HISS run on Rb2SrSn2Se4 in C2/m, (010) slab, d_slab = 6.3 Å finished: ionisation energy = 5.06 eV